DFT results

compound; space group; theory; remark; result; lab value
cristobalite-type AlPO4; I-4; GGA-PBE; -; "G_VRH 22.59 GPa; Hill Young's modulus EH 49.38 GPa; c11 67.54 GPa; c12 -28.44 GPa; c13 13.39 GPa"; AlPO4 (berlinite, P3121): shear modulus = 33 GPa (298 K, isotropic average, constant electric field)
hexagonal ZrTaInC; P-6m2; PET-OMat-S (machine-learned potential); without LO-TO splitting; top zone-centre optical mode 621 cm-1; -